Computed values

Q: What does r2SCAN give for HfNi3Ga2 in P63/mmc?
A: The calculated band gap including spin-orbit coupling is 0.00 eV.

Q: What does HSE06 give for Ru2TeSe3 in Pm?
A: The calculated band gap including spin-orbit coupling is 0.07 eV.

Q: What does r2SCAN+rVV10 give for BaCu2SiTe4 in I222?
A: The calculated band gap including spin-orbit coupling is 0.07 eV.

Task: estimate the r2SCAN result for Au4Ga2Sn in R-3m.
Answer: calculated band gap including spin-orbit coupling 0.00 eV

Task: estimate the r2SCAN result for WFe2B4 in Immm.
Answer: calculated band gap including spin-orbit coupling 0.00 eV

Q: What does r2SCAN give for LaCe2PbSn6 in Cmmm?
A: The calculated band gap including spin-orbit coupling is 0.00 eV.

Task: estimate the r2SCAN+U result for CuCr2WO8 in Cmmm.
Answer: calculated band gap including spin-orbit coupling 0.00 eV

Q: What does HSE06 give for Ca2PdPtH6 in Fm-3m?
A: The calculated band gap including spin-orbit coupling is 0.00 eV.

Q: What does r2SCAN give for Pt2AuZn4 in Cmmm?
A: The calculated band gap including spin-orbit coupling is 0.00 eV.

Q: What does r2SCAN give for BaAg2AuZn in Imm2?
A: The calculated band gap including spin-orbit coupling is 0.00 eV.

Task: estimate the HSE06 result for Ba4MnSn3O12 in Im-3m.
Answer: calculated band gap including spin-orbit coupling 2.65 eV

Task: estimate the r2SCAN result for CsPd2Hg in R-3m.
Answer: calculated band gap including spin-orbit coupling 0.00 eV